Computed values

When a free-standing (010) film of 6 cation layers cut from monoclinic (P21/c) HfO2 (with 1 NH3 taken up on each face per 26 Å² cell) is calculated with HSE06 on r2SCAN+rVV10 geometries (remark: this method missed its lab check; sensitive to the arrangement of H; the k-mesh can miss a band edge), the E_vac − E_VBM(bulk) averaged over both surfaces is 7.36 eV.